Calculated properties

| Crystal | Space group | Case | Method | Remark | Result |
|---|---|---|---|---|---|
| orthorhombic Pt7Cu5 | Pmm2 | neutral copper monovacancy (next to 6 Cu and 6 Pt), 36-atom host supercell | GGA-PBEsol | - | density of states within about 0.4 eV of the Fermi level 0.794 states/eV per atom |
| TiCu2 | Fd-3m | Sc substituting for Ti, 1 in 8 | r²SCAN | - | lattice constant a 6.899 Å; mean distance from the doped site to its 16 nearest neighbours 2.924 Å; change in volume per atom 1.405 % |
| CdZn3Se2Te2 | P3m1 | (11-20) surface, 6.3 Å film | r2SCAN+D3(BJ)-ATM | - | ionization potential 5.8 eV |
| tetragonal Ni6InSb | P4/mmm | - | HISS | doubtful: the average over energy may be far from the value at the Fermi level itself, and can even change the other way | density of states within about 0.4 eV of the Fermi level 0.441 states/eV per atom |